Within rev-vdW-DF2, a neutral Sb vacancy in GeBiSbTe4 (R3m) (28-atom cell, from the pure elements) is found to have a defect formation energy of 1.11 eV.
The neutral point defect V_Sr in strontium boride (Pm-3m, No. 221) (56-atom cell, B-rich) was studied in r2SCAN+rVV10 (remark: doubtful: it includes the strain energy of another functional's geometry), where its defect formation energy equals 2.39 eV.
A neutral H interstitial in WMo3N4 (P-6m2) (32-atom cell, from the pure elements) was studied in PET-OMat-S (machine-learned potential), where its defect formation energy equals 1.73 eV.
The neutral point defect V_Se (site 7 of 7) in Hf3 Se7 Ta1 Te1 (P3m1, No. 156) (36-atom cell, from the pure elements) was studied in SevenNet-l3i5 (machine-learned potential) (remark: doubtful: it includes the strain energy of another functional's geometry), where its defect formation energy equals 2.88 eV.
The neutral point defect Te_i in 2H-molybdenum(IV) telluride (24-atom cell, Mo-rich) was studied in LDA (remark: doubtful: it includes the strain energy of another functional's geometry), where its defect formation energy equals 3.27 eV.
A neutral vanadium antisite on the Ge site in Ge3 V1 (Pm-3n, No. 223) (32-atom cell, Ge-rich) was studied in PBEsol (remark: doubtful), where its defect formation energy equals -1.34 eV.
Within SevenNet-0 (machine-learned potential), the neutral point defect C_i in Hf1 N6 Nb3 Ta2 (Pm, No. 6) (24-atom cell, from the pure elements) is found to have a defect formation energy of 2.31 eV.
Within SevenNet-0 (machine-learned potential), a neutral B vacancy (next to 3 As and 1 Sb) in B2AsSb (R3m) (28-atom cell, from the pure elements) is found to have a defect formation energy of 0.33 eV.
Within r2SCAN, the neutral point defect V_N in rock-salt scandium(III) nitride (32-atom cell, N-rich) is found to have a defect formation energy of 4.04 eV.
The neutral point defect Ge_Te in rhombohedral germanium(II) telluride (under -1.5% of biaxial strain in the (0001) plane, 32-atom cell, Ge-rich) was studied in PBE, where its defect formation energy equals 0.99 eV.
The neutral point defect Zr_Hf in C4 Hf1 Zr3 (Pm-3m, No. 221) (32-atom cell, from the pure elements) was studied in PW91 (remark: doubtful: it includes the strain energy of another functional's geometry), where its defect formation energy equals 0.07 eV.
Within PBEsol, the neutral point defect S_i in Hf1 K2 S6 Sb2 (P-3, No. 147) (33-atom cell, from the pure elements) is found to have a defect formation energy of 0.72 eV.